DFT results

4H-SiC in P63mc, vanadium (V, which isn't a vacancy) on Si's site next to a vacancy of C, 4H polytype, charge 0, spin 1/2, on the hexagonal site of C and the hexagonal site of Si, about Cs symmetry, nucleus: Si with 3 C at 1.88 to 1.93 Å, 2.72 Å from the atom with the most spin by DD-PBE0 on HSE06 geometries => spin-up minus spin-down electron count in the atom's Voronoi cell -0.133 electrons
clean (111)A surface of GaAs with 2×2 reconstruction, reaction CCl4(g) → CCl3* + Cl* (dissociative adsorption; CCl3 goes to the As atom and Cl to the Ga atom) at two bonded surface atoms (bare Ga and bare As), cell cross-section 1.66 nm² parallel to the surface by r²SCAN+rVV10 (remark: this method missed its lab check on barriers) => E_a (relative to the adsorbed state) 0.37 eV, transition-state energy relative to the separated reactants -0.05 eV, reverse barrier 0.76 eV, ΔE‡_overall, largest rise from any state to a subsequent one 0.37 eV
amorphous ternary oxide containing indium and gallium in a mole ratio of 1 to 2, O atom (bonded to 3 In and 1 Ga; 2.88 Å from the defect) at an O vacancy (charge +2; the missing O was bonded to 2 Ga; nearest metals Ga at 2.2 Å, Ga at 2.7 Å, Ga at 2.9 Å, In at 3.4 Å and In at 3.5 Å) by DFT-r2SCAN (remark: not checked against measurements; a learned potential made the glass; without the cell's charged background, about 0.2 eV higher per unit of positive charge; with the core hole its sign may differ) => initial-state O 1s core-level binding energy shift relative to the O average in the defect-free film 0.66 eV, initial-state oxygen 1s core-electron binding energy minus that of the same atom without the defect 0.08 eV
gas-phase ligand-exchange reaction BBr₃ + AlI₃ → BBr₂I + AlBrI₂ by PBE0-D3(BJ)//ωB97X-D3(BJ) (remark: not checked against measurements) => enthalpy of the singlet transition state for step 2 of 2 relative to the separated reactants at 298 K -23.8 kJ/mol
monoclinic HfO₂, calcium–nitrogen defect pair (Ca_Hf–N_O), charge +2, spin 1/2, on the O site with 3 Hf at a mean 2.08 Å, about C1 symmetry, nucleus: O with 3 Hf at 2.13 to 2.20 Å and 1 Ca at 2.32 Å, 2.68 Å from the atom with the most spin by r²SCAN on HSE06 geometries => electric quadrupole interaction constant eQV_zz/h of O-17 1.16 MHz, spin-up minus spin-down electron count in the atom's Voronoi cell 0.021 electrons
Si-Si bond oxidation by H₂O₂ in water (silicon cluster model Si(OH)₃-SiH(SiH₃)₂), 3 additional explicit water molecules, 1 M etchant, stepwise oxidation by LC-ωPBE-D3(BJ)/SMD//B3LYP-D4 (remark: this method missed its lab check) => G(reactant complex) − G(separated reactants) at 25 °C 20.6 kJ/mol, Gibbs energy change from the separated reactants to the first intermediate (adduct) at 25 °C 78.3 kJ/mol, Gibbs free energy of the second transition state (H transfer) relative to the separated reactants at 25 °C 79.9 kJ/mol, G_rel of intermediate 2 (adduct, 25 °C, reference: reactants at infinite separation) 61.0 kJ/mol, Gibbs energy of the third transition state relative to the separated reactants (Si-O forms, Si-Si breaks, O-O breaks and 2 H transfers, 25 °C) 125.3 kJ/mol, free energy of the product complex with respect to the isolated reactants at 25 °C -503.8 kJ/mol
solid Se2Cl2, molecular crystal, space group P21/c, 4 formula units per primitive cell by r²SCAN+rVV10//rev-vdW-DF2 (remark: the same calculation in rev-vdW-DF2 missed its lab check on differences between like compounds; the crystal's bond lengths may be wrong, to judge by measurements) => electronic sublimation energy (no vibrational corrections) 70.3 kJ/mol, Δ_subH at 298 K 65.5 kJ/mol
Ga dangling bond (backed by three N) with the Ga replaced by Mg, near the interface of Si₃N₄ on the polar faces of GaN, 0.6 Å deep in GaN, interface 1, Ga-face (0001) GaN/Si₃N₄ by DFT-r2SCAN (remark: one site in one model; a metastable level in HSE06; the defect moves or rebonds away from this site; the same calculation in HSE06 missed its lab check) => Fermi level position above the GaN VBM where the stable charge state changes between -1 and -2 2.36 eV
reaction Ir(MeCp)(chd)* → Ir(cyclo[CH2CHCHCHCHCH])(MeCp)* + H* on Ir(211) precovered with 5.5 H per nm², 1.82 nm² cell, chd: 1,3-cyclohexadiene by harmonic transition-state theory on rev-vdW-DF2 (remark: this method missed its lab check on clean surfaces' barriers; may be too fast, as any rise to the separated fragments isn't counted) => log10 of the probability of reaction per impinging gas molecule at 300 °C, provided the layer does not block it 0.0
the reactant complex of the gas-phase reaction Mo(MeCp)(CO)(NO) + Si(OH)3(Si(OH)3) → Mo(Si(OH)3)2(MeCp)(CO)(NO), singlet; second reactant: a molecular model of an oxygen vacancy, which is an Si-Si bond; surface modeled: silica by PBE0-D3(BJ)//ωB97X-D3(BJ) (remark: not checked against measurements) => enthalpy relative to the separated reactants at 298 K -136.0 kJ/mol
amorphous ternary oxide containing indium and zinc in a mole ratio of 1 to 5, O atom (bonded to 2 In and 1 Zn at 1.92 to 2.14 Å), defect-free, melt-quenched sample 6 by r²SCAN with semicore states (remark: such values missed their lab check; a learned potential made the glass; the sign means little, as η is near 1) => nuclear quadrupole coupling constant C_Q of ¹⁷O 3.42 MHz
B on C's site near the interface of SiO2 on the polar faces of 4H-SiC, 1.3 Å into the 4H-SiC from interface 1, the Si face, (0001), of 4H-SiC against SiO2, at a site bonded to 4 Si by DFT-r2SCAN (remark: one site in one model; shallow levels aren't counted) => lowest-formation-energy charge state with the Fermi level at the valence band edge of 4H-SiC 0.00 e, defect charge state with the Fermi level at the conduction band edge of 4H-SiC -1 e
a single Zn adatom on Cu(110) by transition-state theory on r²SCAN+rVV10 (remark: this method missed its lab check on barriers; the prefactor is assumed, and may be tenfold off) => exchange frequency per pathway with a surface atom at 25 °C 1.4e+07 s⁻¹, exchange frequency per pathway with a surface atom at 100 °C 1.6e+08 s⁻¹, exchange frequency per pathway with a surface atom at 250 °C 2.4e+09 s⁻¹, exchange frequency per pathway with a surface atom at 400 °C 1.1e+10 s⁻¹
pristine surface of amorphous Al₂O₃, Cl atom (bonded to Al, and to Al of the surface; Cl-Al 2.61 Å, Cl-surface Al 2.18 Å) of intact adsorbed AlCl3, at a coverage of 0.90/nm² by HSE06 ΔSCF on r²SCAN+rVV10 geometries (remark: not checked against measurements; one small patch, and a learned potential made the glass; partly dissociated, with a bond stretched by over 18%; a bond of the surface opens) => Cl 2p3/2 BE shift (reference: Cl attached to Al in AlCl₃ vapor) -0.93 eV
aqueous Sc-O scission with OH⁻ as the etching species (ScCl₂(H₂O)-OSc(OH)₂(H₂O) cluster for Sc₂O₃), reactants plus 3 explicit H2O, etchant conc. 1 M, hydrolysis route by ωB97M-V/C-PCM//B3LYP-D4 (remark: this method missed its lab check; includes the metal's uptake of water; the metal may hold too few waters; forms with a further bridge, which can be much lower, were left out) => G(reactant complex) − G(separated reactants) at 25 °C -192.4 kJ/mol, ΔG(separated reactants → TS) at 25 °C for Sc–O rupture -134.1 kJ/mol, free energy of the product complex with respect to the isolated reactants at 25 °C -153.2 kJ/mol
N at the Σ3 (111)[1-10] symmetric tilt grain boundary in bcc W, 1.44 solute atoms per nm² by RPBE (remark: the same calculation in r2SCAN missed its lab check) => impurity segregation energy at its preferred segregation site, relative to its preferred site in bulk tungsten (negative if bound) -2.97 eV
amorphous In-Ga-Zn-O (In:Ga:Zn = 1:1:2), Zn atom (with a share of the trapped electrons; neighbours O at 1.97, 2.01 and 2.49 Å; nearest metal Ga at 2.58 Å; 1.67 Å from the defect) at an O vacancy with one H 2.2 Å away (charge -1; as H on metal; the missing O was bonded to 2 Ga and 1 Zn; the metals nearest to the vacant site are Ga at 1.6 Å, Zn at 1.7 Å, Ga at 2.7 Å, Zn at 3.1 Å and Zn at 3.2 Å) by HSE06 on r²SCAN geometries (remark: such values missed their lab check; a learned potential made the glass; metals trap two of the electrons, and in HSE06 such forms are almost never as stable as charge +1; includes a lasting rearrangement of the glass; the sign means little, as η is near 1) => ⁶⁷Zn C_Q 29.8 MHz, electric field gradient asymmetry parameter 0.96
monoclinic ZrO₂, aluminum–hafnium defect pair (Al_Zr–Hf_Zr), net charge -1 e by DFT-r2SCAN (remark: such values missed their lab check, which had only other elements) => initial-state contribution to the Zr 3d XPS binding-energy shift from the pristine crystal, averaged over 2 atoms 3.2 Å from the defect centre -0.20 eV, initial-state Zr 3d core-level binding energy shift relative to the pristine crystal for an atom 4.6 Å from the defect center -0.35 eV, initial-state Zr 3d core-level binding energy shift relative to the pristine crystal for an atom 5.2 Å from the defect center -0.34 eV
reaction SiH₂I₂* → SiH₂I* + I* on Si-terminated Mo₃Si(110) precovered with 3.7 N(CH₃)₂ per nm², 1.35 nm² of surface per periodic cell by RPBE//rev-vdW-DF2 (remark: the layer rearranges into a higher form than its reference, and a lower one may exist; the search may have missed a lower arrangement of the layer; the reactant is unbound in this method, so this means little) => forward activation barrier from the adsorbed reactant 0.13 eV
unbroken Si-O bond near the HfO₂-on-Si(001) interface, 0.1 Å into the Si from interface 2, the lower (001) face of Si against HfO2, total charge 0, reaction: Si-O + H2 → Si-H + H-O by r²SCAN+rVV10 + transition-state theory with a kT/h prefactor (remark: one path at one site in one model; not checked against measurements) => common logarithm of the forward rate coefficient in s⁻¹, with zero-point correction, at 125 °C -16.4, common logarithm of the forward rate coefficient in s⁻¹, with zero-point correction, at 400 °C -4.2
the reaction SiN(CH3)2* → N(CH3)2* + Si* on Ru/Si-terminated CsCl-type RuSi(110) precovered with 14.4 Si per nm², 0.97 nm² cell by RPBE//rev-vdW-DF2 (remark: the surface itself rearranges; an adsorbed state may be short-lived) => reverse activation energy relative to the separately adsorbed products 0.91 eV
the aqueous oxidation of the Si-Si bond of Si(SiH3)F2-SiH3 (a cluster model of silicon) by HO2⁻, 1 further explicit water, etchant at 1 mol/L, multistep oxidation by ωB97M-V/SMD//B3LYP-D4 (remark: this method missed its lab check; no saddle was found, so a constrained structure stands in for it; with so few waters the separated reactants lie too high, so the etchant seems too reactive) => electronic energy of the Si–O bond-forming first transition state with respect to the separated reactants -31.0 kJ/mol
bare rutile TiO2(110), ordered monolayer of the carboxylic acid C12H24O3 (R-COOH → RCOO* + H*, R = 11-hydroxyundecyl, H* on a surface anion), 2.61 molecules per nm², 1 per cell by BEEF-vdW on rev-vdW-DF2 geometries (remark: this kind of calculation missed its lab check; sensitive to the slab's thickness; such changes were mostly too negative) => WF shift vs. uncoated substrate (flat-band vacuum-level step) -1.12 eV
cubic BN in F-43m, antisite boron on the nitrogen sublattice (B_N), charge +1, spin 1/2, about Cs symmetry, nucleus: B with 4 N at 1.55 to 1.59 Å, 3.85 Å from the atom with the most spin by PBEsol on HSE06 geometries (remark: the ground state is unsure) => ¹¹B isotropic HFCC 7.16 MHz, dipolar hyperfine coupling T of ¹¹B (A∥ = a_iso + 2T) 2.02 MHz, C_Q(¹¹B) 0.49 MHz, spin-up minus spin-down electron count in the atom's Voronoi cell 0.015 electrons